DFT results

## clean w-ZnO(10-10), reaction SiCl3* → SiCl2* + Cl* (further dissociation; following Si2Cl6 → SiCl3* + SiCl3*; the grafted Si is bonded to one O of the surface; SiCl3 = trichlorosilyl), in-plane supercell area 1.34 nm²
r²SCAN+rVV10 results
r(Cl-Zn), bond formed, in the product geometry: 2.36 Å
r(Si-O), bond formed, in the product geometry: 1.63 Å

## ZnF2(110), ligand transfer F* + SiCl3(CH3) → Cl* + SiFCl2(CH3), which hands Cl to a top Zn atom (originally bonded to 5 F), 1.65 nm² cell
r²SCAN+rVV10 results
r(Cl–Zn) for the newly formed bond, product: 2.53 Å